First-principles data

r²SCAN predicts that Pb2HfTiO6 (space group I4mm, no. 107) has a formation energy of -2.6 eV atom⁻¹.

r²SCAN predicts that Ti2NbPb (space group P4/mmm) has a formation energy of -0.1 eV atom⁻¹.

r²SCAN+U predicts that NiTaO4 (space group I4_1md, no. 109) has a formation energy of -2.2 eV atom⁻¹.

r²SCAN+rVV10 gives paracostibite CoSbS a formation energy of -0.4 eV atom⁻¹.

r²SCAN predicts that CaLaCrTiO6 (space group Pc, no. 7) has a formation energy of -3.3 eV atom⁻¹.

HSE06+D3 gives 15R-ZnS a formation energy of -1.0 eV atom⁻¹. In the lab, ZnS (sphalerite, F-43m) shows a formation enthalpy of -206 kJ/mol (298 K).

r²SCAN predicts that YO (space group R-3m, no. 166) has a formation energy of -3.1 eV atom⁻¹.

r²SCAN gives ErVO3 (space group Pnma) a formation energy of -3.3 eV atom⁻¹.

r²SCAN+rVV10 gives TeBr (space group C2/m, no. 12) a formation energy of -0.3 eV atom⁻¹.

r²SCAN predicts that La5Ir19P12 (space group P-62m, no. 189) has a formation energy of -0.8 eV atom⁻¹.

r²SCAN predicts that Mn3PtN antiperovskite has a formation energy of -0.7 eV atom⁻¹.

r²SCAN gives Ba5Pb3 (space group I4/mcm) a formation energy of -0.7 eV atom⁻¹.

r²SCAN predicts that IrCu3 (space group R-3m, no. 166) has a formation energy of 0.1 eV atom⁻¹.

r²SCAN gives D024 ZrPt3 a formation energy of -1.1 eV atom⁻¹. Measurements on it find a formation enthalpy of -552 kJ/mol (298 K).

r²SCAN+U predicts that Ti2VO5 (space group Cmcm) has a formation energy of -3.0 eV atom⁻¹.

r²SCAN gives NdGa (space group Cmcm, no. 63) (spin-restricted) a formation energy of -0.7 eV atom⁻¹.